[r²SCAN] hydrogen at an interstitial site near the junction of monoclinic-phase HfO2(001) and amorphous SiO2, on the a-SiO2 side, 0.5 Å from interface 2, bonds: 1 O at charge +1, 2 Hf at charge -1 (remark: one site in one model; shallow levels aren't counted): stable charge with the Fermi level at the VBM of monoclinic HfO2 = 1 e, stable charge with the Fermi level at the CBM of monoclinic HfO2 = -1 e